Simulation summary

[r²SCAN] YCo (I41/amd): current spin polarization along the optimal direction = 40 %, maximum altermagnetic spin splitting = 0.53 eV, mean altermagnetic spin-splitting energy ⟨ΔE⟩ = 0.097 eV, altermagnetic (AM) stabilisation energy ΔE = min(E_non-AM) − min(E_AM) = 16.8 meV per magnetic atom
[r²SCAN] NaCaY2Mn2Zr2O12 (Cc) (remark: not an altermagnet): current spin polarization along the optimal direction = 0.00 %, maximum altermagnetic spin splitting = 0.00 eV, mean altermagnetic spin-splitting energy ⟨ΔE⟩ = 0.000 eV
[r2SCAN+U] Li₂CoO₃ (Fddd) (remark: not an altermagnet): current spin polarization along the optimal direction = 0.00 %, maximum altermagnetic spin splitting = 0.00 eV, mean altermagnetic spin-splitting energy ⟨ΔE⟩ = 0.000 eV
[r2SCAN+U] MnPO₄ (C2/c): current spin polarization along the optimal direction = 0.00 %, maximum altermagnetic spin splitting = 0.00 eV, mean altermagnetic spin-splitting energy ⟨ΔE⟩ = 0.000 eV, altermagnetic (AM) stabilisation energy ΔE = min(E_non-AM) − min(E_AM) = -9.7 meV per magnetic atom
[r2SCAN+U] MgV₂O₄ (I4₁/a) (remark: not an altermagnet): current spin polarization along the optimal direction = 0.00 %, maximum altermagnetic spin splitting = 0.00 eV, mean altermagnetic spin-splitting energy ⟨ΔE⟩ = 0.000 eV
[r2SCAN+U] Ti₄O₅ (I4/m) (remark: not an altermagnet): current spin polarization along the optimal direction = 0.00 %, maximum altermagnetic spin splitting = 0.00 eV, mean altermagnetic spin-splitting energy ⟨ΔE⟩ = 0.000 eV
[r²SCAN] Sr₂Ru₂O₇ (Fd3̄m) (remark: not an altermagnet): current spin polarization along the optimal direction = 0.00 %, maximum altermagnetic spin splitting = 0.00 eV, mean altermagnetic spin-splitting energy ⟨ΔE⟩ = 0.000 eV
[r2SCAN+U] Ni₂PtO₄ (P222₁) (remark: not an altermagnet): current spin polarization along the optimal direction = 0.00 %, maximum altermagnetic spin splitting = 0.00 eV, mean altermagnetic spin-splitting energy ⟨ΔE⟩ = 0.000 eV
[r2SCAN+U] CrNb₂O₆ (P4₂/mnm): current spin polarization along the optimal direction = 0.00 %, maximum altermagnetic spin splitting = 0.00 eV, mean altermagnetic spin-splitting energy ⟨ΔE⟩ = 0.000 eV, altermagnetic (AM) stabilisation energy ΔE = min(E_non-AM) − min(E_AM) = -1.4 meV per magnetic atom
[r²SCAN] SrCuRuO₅ (C2/c) (remark: not an altermagnet): current spin polarization along the optimal direction = 0.00 %, maximum altermagnetic spin splitting = 0.00 eV, mean altermagnetic spin-splitting energy ⟨ΔE⟩ = 0.000 eV
[r2SCAN+U] Y3Al3V2O12 (Ia-3d) (remark: not an altermagnet): current spin polarization along the optimal direction = 0.00 %, maximum altermagnetic spin splitting = 0.00 eV, mean altermagnetic spin-splitting energy ⟨ΔE⟩ = 0.000 eV
[r2SCAN+U] Ni₅SnO₄(BO₃)₂ (P2₁/c): current spin polarization along the optimal direction = 0.00 %, maximum altermagnetic spin splitting = 0.00 eV, mean altermagnetic spin-splitting energy ⟨ΔE⟩ = 0.000 eV, altermagnetic (AM) stabilisation energy ΔE = min(E_non-AM) − min(E_AM) = -1.2 meV per magnetic atom
[r²SCAN] MnPdGa (P63/mmc) (remark: not an altermagnet): current spin polarization along the optimal direction = 0.00 %, maximum altermagnetic spin splitting = 0.00 eV, mean altermagnetic spin-splitting energy ⟨ΔE⟩ = 0.000 eV
[r2SCAN+U] CsCuCoF₆ (C2/c) (remark: not an altermagnet): current spin polarization along the optimal direction = 0.00 %, maximum altermagnetic spin splitting = 0.00 eV, mean altermagnetic spin-splitting energy ⟨ΔE⟩ = 0.000 eV
[r2SCAN+U] columbite-type NiV2O6 (Pbcn): current spin polarization along the optimal direction = 0.00 %, maximum altermagnetic spin splitting = 0.00 eV, mean altermagnetic spin-splitting energy ⟨ΔE⟩ = 0.000 eV, altermagnetic (AM) stabilisation energy ΔE = min(E_non-AM) − min(E_AM) = -0.2 meV per magnetic atom
[r2SCAN+U] Na₂Mn(SO₄)₂ (C2/c): current spin polarization along the optimal direction = 0.00 %, maximum altermagnetic spin splitting = 0.00 eV, mean altermagnetic spin-splitting energy ⟨ΔE⟩ = 0.000 eV
[r2SCAN+U] FeF3 (Fd-3m): current spin polarization along the optimal direction = 0.00 %, maximum altermagnetic spin splitting = 0.00 eV, mean altermagnetic spin-splitting energy ⟨ΔE⟩ = 0.000 eV, altermagnetic (AM) stabilisation energy ΔE = min(E_non-AM) − min(E_AM) = 0.0 meV per magnetic atom
[r2SCAN+U] Li₄Cr₃Nb₂V₃O₁₆ (Cm) (remark: not an altermagnet): current spin polarization along the optimal direction = 0.00 %, maximum altermagnetic spin splitting = 0.00 eV, mean altermagnetic spin-splitting energy ⟨ΔE⟩ = 0.000 eV
[r2SCAN+U] TiTcO₄ (P4̄2₁m) (remark: not an altermagnet): current spin polarization along the optimal direction = 0.00 %, maximum altermagnetic spin splitting = 0.00 eV, mean altermagnetic spin-splitting energy ⟨ΔE⟩ = 0.000 eV
[r2SCAN+U] Ni₂O₃ (R3̄c) (remark: not an altermagnet): current spin polarization along the optimal direction = 0.00 %, maximum altermagnetic spin splitting = 0.00 eV, mean altermagnetic spin-splitting energy ⟨ΔE⟩ = 0.000 eV
[r²SCAN] mu-Nb₆Co₇ (R3̄m): current spin polarization along the optimal direction = 0.00 %, maximum altermagnetic spin splitting = 0.00 eV, mean altermagnetic spin-splitting energy ⟨ΔE⟩ = 0.000 eV
[r2SCAN+U] ZrV10O16 (C222) (remark: not an altermagnet, but too close in energy to one to be ranked): current spin polarization along the optimal direction = 0.00 %, maximum altermagnetic spin splitting = 0.00 eV, mean altermagnetic spin-splitting energy ⟨ΔE⟩ = 0.000 eV
[r2SCAN+rVV10] Cm₄CN (P4₁22) (remark: not an altermagnet): current spin polarization along the optimal direction = 0.00 %
[r2SCAN+U] V3SeF7 (C2/c) (remark: not an altermagnet): current spin polarization along the optimal direction = 0.00 %, maximum altermagnetic spin splitting = 0.00 eV, mean altermagnetic spin-splitting energy ⟨ΔE⟩ = 0.000 eV
[r²SCAN] NaCr₃Se₅ (Cmcm): current spin polarization along the optimal direction = 0.00 %, maximum altermagnetic spin splitting = 0.00 eV, mean altermagnetic spin-splitting energy ⟨ΔE⟩ = 0.000 eV, altermagnetic (AM) stabilisation energy ΔE = min(E_non-AM) − min(E_AM) = -30.5 meV per magnetic atom
[r²SCAN] Tb2FeCoSi2 (Pmn21): current spin polarization along the optimal direction = 9 %, maximum altermagnetic spin splitting = 0.22 eV, mean altermagnetic spin-splitting energy ⟨ΔE⟩ = 0.034 eV, altermagnetic (AM) stabilisation energy ΔE = min(E_non-AM) − min(E_AM) = 1.7 meV per magnetic atom
[r2SCAN+U] Fe₂O(AsO₄) (P2₁/c): current spin polarization along the optimal direction = 0.00 %, maximum altermagnetic spin splitting = 0.00 eV, mean altermagnetic spin-splitting energy ⟨ΔE⟩ = 0.000 eV, altermagnetic (AM) stabilisation energy ΔE = min(E_non-AM) − min(E_AM) = -11.0 meV per magnetic atom
[r²SCAN] TiReO4 (I41md) (remark: not an altermagnet): current spin polarization along the optimal direction = 0.00 %, maximum altermagnetic spin splitting = 0.00 eV, mean altermagnetic spin-splitting energy ⟨ΔE⟩ = 0.000 eV
[r2SCAN+U] Bi₃V₁₆O₃₂ (P1) (remark: not an altermagnet): current spin polarization along the optimal direction = 0.00 %, maximum altermagnetic spin splitting = 0.00 eV, mean altermagnetic spin-splitting energy ⟨ΔE⟩ = 0.000 eV
[r2SCAN+U+rVV10] Cu₂OF₂ (Fddd) (remark: not an altermagnet): current spin polarization along the optimal direction = 0.00 %, maximum altermagnetic spin splitting = 0.00 eV, mean altermagnetic spin-splitting energy ⟨ΔE⟩ = 0.000 eV
[r2SCAN+U] CuBeO₂ (P4₁2₁2) (remark: not an altermagnet): current spin polarization along the optimal direction = 0.00 %, maximum altermagnetic spin splitting = 0.00 eV, mean altermagnetic spin-splitting energy ⟨ΔE⟩ = 0.000 eV
[r²SCAN] Fe₂AlB₂ (P4/mbm) (remark: not an altermagnet): current spin polarization along the optimal direction = 0.00 %, maximum altermagnetic spin splitting = 0.00 eV, mean altermagnetic spin-splitting energy ⟨ΔE⟩ = 0.000 eV